Simulation summary

BaBi$_{2}$Se$_{4}$ [Cmcm, orthorhombic] | r2SCAN+rVV10 | electrons per atom (filled shells, Ba 5p) 6.0 | band centre from the valence band top (filled shells, Ba 5p) -12.51 eV | electrons per atom (filled shells, Bi 6s) 2.0 | band centre from the valence band top (filled shells, Bi 6s) -10.14 eV | electrons per atom (filled shells, Bi 6p) 2.3 | electrons per atom (filled shells, Se 4p) 4.8
Cs$_{3}$MnF$_{6}$ [I4/mmm, tetragonal] | r2SCAN+U | mean Bader charge (Cs) 0.92 e | mean Bader charge (Mn) 2.04 e | mean Bader charge (F) -0.80 e
C13H10BrN3O3 [P-1] | r2SCAN+rVV10 | formation energy -0.2 eV/atom
ScTiBe2Si2 [P-3m1] | DFT-r2SCAN | field gradient Vzz (Sc) 0.31 ×10²¹ V/m² | field gradient's asymmetry (Sc) 0.00 | quadrupole coupling size (Sc) 1.65 MHz | highest NQR line (Sc) 0.354 MHz | field gradient Vzz (Ti) -1.77 ×10²¹ V/m² | field gradient's asymmetry (Ti) 0.00